DFT results

According to TASK, an O vacancy with added N near the interface of amorphous HfO2 on amorphous SiO2 (2.7 Å into the amorphous HfO2 from interface 1) (remark: one site in one model; the glass itself may hold the carrier; includes a wider rearrangement of the stack; the same calculation in HSE06 missed its lab check) has a transition level above valence band of amorphous HfO2 (+3/+1) of 0.68 eV.